Formula & System & Functional & Remark & Ground-state QTAIM charge of Ir [e] & q$_{Bader}$(Ir) with the core hole (hole charge included) [e] \\
\hline
Ir(111) with one fcc-bound O atom per four top-layer Ir atoms (2×2 periodicity) & surface Ir atom (bonded to O and 9 Ir, and to C and Co of the adsorbate; 1.1 Å below the adsorbate-free surface's top heavy atom) beside reacted CoCp(CO)2 (split into C6H5CoO (on Ir) and CO (on Ir)), θ = 0.98 nm⁻² & r²SCAN on r²SCAN+rVV10 geometries & other products may be lower & 0.21 & 0.05 \\